Computed values

At the G0W0 with the Bethe-Salpeter equation (from r2SCAN) level, triclinic BaAl₂GeS₆ in P1 (remark: estimated for the indirect exciton, with the direct one at 4.11 eV) shows a calculated G0W0+BSE optical gap of 4.01 eV.